hexagonal carbon(0001)/zinc pyrovanadate (110) stack | r2SCAN+rVV10 | minimum distance across the interface d$_{min}$: 3.08 Å | interface dipole: -0.942 eV
Fm-3m CeO2(110) on P31c Si3N4(10-10) | r2SCAN+rVV10 | work of separation W$_{sep}$: 2.47 J/m2 | minimum distance across the interface d$_{min}$: 1.61 Å | interface dipole: -2.23 eV
zirconium silicate (110)/silver sulfate (111) interface | r2SCAN+rVV10 with HSE06 band edges | valence-band edge of the film above that of the substrate: -1.04 eV | conduction-band edge of the film above that of the substrate: 2.29 eV
sodium lutetium sulfide (10-14)/germanium(100) stack | r2SCAN+rVV10 | minimum distance across the interface d$_{min}$: 2.45 Å | interface dipole: -1.44 eV
holmium/SiGe(001) Schottky contact | r2SCAN with HSE06 band edges (remark: 4f levels left out) | n-SBH: 0.290 eV | p-SBH: 0.745 eV
RhSi on SiGe(110) | r²SCAN | interface energy: 1.27 J/m2
titanium disilicide (111) [Fddd]/strontium orthotitanate (001) stack | r2SCAN+rVV10 | minimum distance across the interface d$_{min}$: 1.72 Å | interface dipole: 3.02 eV
TmNiSb(110)/copper gallium diselenide (110) interface | r2SCAN+rVV10 with HSE06 band edges (remark: 4f levels left out) | valence-band edge of the film above that of the substrate: 0.555 eV | conduction-band edge of the film above that of the substrate: -0.426 eV
gallium telluride/hafnium disulfide heterobilayer | r2SCAN+rVV10 with HSE06 band edges (remark: this method failed a lab check: barrier for holes) | valence-band edge of the bottom layer above that of the top layer: -1.20 eV
monazite-type bismuth orthoarsenate | r²SCAN | shear elastic modulus: 42 GPa | Young's modulus E: 108 GPa
diplatinum silicide (112) on a Cu$_2$HgGeS$_4$(001) substrate | r2SCAN+rVV10 with HSE06 band edges (remark: this method failed a lab check: a barrier's change between two metals on one substrate) | n-SBH: 0.192 eV | p-SBH: 0.891 eV
film of iridium(001) on titanium dioxide (001) (anatase structure) | r2SCAN+rVV10 with HSE06 band edges | n-SBH: 0.708 eV
platinum(110)/indium antimonide (110) stack | r2SCAN+rVV10 | minimum distance across the interface d$_{min}$: 2.53 Å | interface dipole: 1.07 eV
Pm-3n Nb3Ge(100) on P-3m1 Ge2Sb2Te5(0001), fit 2 | r2SCAN+rVV10 | minimum distance across the interface d$_{min}$: 2.74 Å | interface dipole: -0.874 eV
Pnma IrSi(010) on P21/m ZrSe3(001) | r2SCAN+rVV10 (remark: this method failed a lab check: work of separation) | work of separation W$_{sep}$: 1.22 J/m2
CuAl(11-2) on a calcium orthostannate (010) substrate | r2SCAN+rVV10 with HSE06 band edges (remark: this method failed a lab check: a barrier's change between two metals on one substrate) | n-SBH: 1.38 eV | p-SBH: 3.09 eV
scandium oxybromide/ZrSeS heterobilayer | r2SCAN+rVV10 with HSE06 band edges | conduction-band edge of the top layer above that of the bottom layer: 1.63 eV
platinum(111)/Al$_5$C$_3$N(0001) stack | r2SCAN+rVV10 | minimum distance across the interface d$_{min}$: 2.21 Å | interface dipole: 2.24 eV
Pm-3m Pd3Sn(111) on C2/m In2Ge2O7(110) | r2SCAN+rVV10 (remark: this method failed a lab check: work of separation) | work of separation W$_{sep}$: 1.16 J/m2
Fm-3m HfN(100) on I4/mcm W5Si3(100) | r2SCAN+rVV10 | work of separation W$_{sep}$: 2.14 J/m2 | minimum distance across the interface d$_{min}$: 2.23 Å | CPD: -2.22 eV
4H SiC(10-10) on Pmc21 ScAlN2(100) [wurtzite (11-20)] | r2SCAN+rVV10 | work of separation W$_{sep}$: 2.84 J/m2 | minimum distance across the interface d$_{min}$: 1.55 Å | interface dipole: 0.397 eV
lithium(100)/nickel(100) stack | r2SCAN+rVV10 | work of separation W$_{sep}$: 2.62 J/m2 | minimum distance across the interface d$_{min}$: 2.52 Å | CPD: -1.97 eV
P63/mmc Li3P(0001) on Fm-3m CeO2(111) | r2SCAN+rVV10 with HSE06 band edges | valence-band edge of the film above that of the substrate: 2.38 eV | conduction-band edge of the film above that of the substrate: 0.183 eV
Fm-3m Au(111) on P-3m1 TiS2(0001) | r2SCAN+rVV10 | minimum distance across the interface d$_{min}$: 2.59 Å | interface dipole: -0.772 eV